According to DFT (r2SCAN), a Zn atom (bonded to 5 O; 4.00 Å from the defect) at interstitial H (charge -1; as a hydroxyl; nearest metals Zn at 2.6 Å, Zn at 2.7 Å, In at 2.7 Å, Ga at 3.1 Å and Ga at 3.3 Å) in amorphous InGaZnO4 (remark: not checked against measurements; a learned potential made the glass; metals trap two of the electrons, and in HSE06 such forms are almost never as stable as charge +1; includes a lasting rearrangement of the glass; without the cell's charged background, about 0.2 eV higher per unit of positive charge; with the core hole its sign may differ) has an initial-state Zn 1s binding-energy shift (relative to its element's mean in the defect-free film) of 0.01 eV and an initial-state Zn 1s binding-energy shift (relative to the same atom without the defect) of 0.04 eV.